We ran HSE on Na incorporated on the In sublattice in AlInP2 in P-4m2 and found that its shortest Na–P bond length, q = +1 is 2.71 Å, its magnitude of the Na displacement from its lattice site for defect charge +1 is 0.62 Å, its shortest Na–P bond length, q = 0 is 2.65 Å, its magnitude of the Na displacement from its lattice site for defect charge 0 is 0.23 Å, its shortest Na–P bond length, q = -1 is 2.62 Å and its magnitude of the Na displacement from its lattice site for defect charge -1 is 0.04 Å.
When Na on Ga's site in Ga3AlP4 in P-43m (an ordered alloy) is calculated with DD-RSH-CAM, the shortest Na–P bond length, q = -2 is 2.55 Å and the magnitude of the Na displacement from its lattice site for defect charge -2 is 0.02 Å.